First-principles data

vdW-DF-cx predicts that selenium substituting for tellurium (3-fold site) in Sb4Te3 (R-3m) (1 out of 12) (remark: doubtful: it includes the strain energy of another functional's geometry) has a substitution energy E_sub of -0.14 eV.

SevenNet-0 (machine-learned potential) gives Cs2LiCrBr6 (P-3m1) (remark: without LO-TO splitting) an ω_max(Γ) of 280 1/cm.

HSE03 gives NiCu2Al (P4/mmm) a density of states within about 0.4 eV of the Fermi energy of 0.331 states/eV per atom, a G_Hill of 56.89 GPa, an E_Hill of 151.3 GPa, an elastic constant C11 of 187.2 GPa, an elastic constant C12 of 151.0 GPa and an elastic constant C13 of 115.4 GPa.

In the lab, Ag2SnSe3 (phase not stated) shows a band gap of 0.81 eV (293 K, photoelectric measurements). HSEsol predicts that Ag2SnSe3 (Cmc21) has a calculated energy band gap of 0.70 eV.

PBEsol gives Ca2NbN3(001) (C2/c) (7.9 Å thin film) an ionization potential of 3.61 eV.

MACE-MPA-0 (machine-learned potential) predicts that Hf3Ir2RhAl3(10-10) (P-62m) (6.2 Å thin film) has an E_surf of 1.99 J m-2.

HISS gives Mn6Co5Ni(001) (Immm) (18.0 Å thin film) a calculated energy band gap of 0.00 eV.

r2SCAN gives neutral titanium on the ruthenium site in TiRuO3 (R-3) (40 atoms per supercell, pure elements as reference) a formation enthalpy of -5.43 eV.

LDA predicts that Ga3NAsSb (Imm2) (remark: doubtful: it includes the strain energy of another functional's geometry) has a formation enthalpy of -0.08 eV per atom.

MACE-MPA-0 (machine-learned potential) gives ordered GaP0.5As0.5 (Pmc2_1) an average volume per atom of 22.3 Å3/atom.

r2SCAN predicts that Nb2WRuO8(010) (Cmmm) (3.4 Å thin film) has an E_surf of 1.19 J m-2.

HISS predicts that a 2D sheet of NaH3O2 (Pbca) (1L) has an electron affinity χ of 0.83 eV.